## Si DB backed by three C atoms near the interface of SiO2 with the polar faces of 4H-SiC, interface model 3, d = 0.7 Å into 4H-SiC, interface 1: SiO2/Si-face 4H-SiC(0001)
hybrid DFT (HSE06) results
remark: one site in one model; shallow levels aren't counted
stable charge with the Fermi level at the VBM of 4H-SiC: 1 e
stable charge with the Fermi level at the CBM of 4H-SiC: -1 e